r2SCAN molecular dynamics gives one impact of a neutral 25 eV Xe atom on a-SiO2 surface at a free OH coverage of 1.4 per nm² (incident along the normal, on a line that passes 0.34 Å from O 0.6 Å below the top and 1.46 Å from Si 1.2 Å below the top, slab at 0 K) (remark: the total energy wasn't well conserved; one trajectory, not a mean; a learned potential made the glass) a highest single-atom oxygen recoil energy in the target of 3.89 eV, a highest single-atom silicon recoil energy in the target of 1.58 eV and a highest single-atom hydrogen recoil energy in the target of 0.36 eV.